transition-state theory on HSE06-D3(BJ)//r2SCAN+rVV10 gives the reaction O-H* + MoO2Cl2 → O-MoO2Cl* + HCl at a full inhibitor layer of butyltrihydroxysilane (bound by Si(nBu)(OH)3 + H* → SiC4H11O2* + H2O; 2.8 per nm²) on amorphous SiO2 with 4.1 OH per 100 Å² of surface (10 Pa gas pressure, 1.45 nm² cell) (remark: not checked against measurements; an unconfirmed saddle; one patch of a glass that a learned potential made; the separated products may be too high; the slab has a lower form; with estimated vibrations) a log10 of net reaction events per site per second at 250 °C, disregarding competing reactions of -3.5, a log10 of net reaction events per site per second at 400 °C, disregarding competing reactions of -2.9 and a log10 of net reaction events per site per second at 550 °C, disregarding competing reactions of -2.5.
transition-state theory on optB88-vdW//r2SCAN+rVV10 predicts that the reaction O-H* + Ru(EtCp)2 → O-Ru(EtCp)* + EtCpH (Ru(EtCp)2 = bis(ethylcyclopentadienyl)ruthenium) at a full inhibitor layer of trimethoxy(propyl)silane (bound by Si(nPr)(OMe)3 + H* → SiC5H13O2* + CH4O; 2.5 per nm²), less one molecule per cell, on amorphous HfO2 with 6.7 OH per 100 Å² of surface (10 Pa gas pressure, 1.19 nm² cell) (remark: not checked against measurements; a surface atom is drawn up, over an unknown barrier; an unconfirmed saddle; one patch of a glass that a learned potential made; the separated products may be too high; with estimated vibrations) has a log10 of net reaction events per site per second at 150 °C, disregarding competing reactions of -26.9, a log10 of net reaction events per site per second at 250 °C, disregarding competing reactions of -20.9 and a log10 of net reaction events per site per second at 350 °C, disregarding competing reactions of -17.1.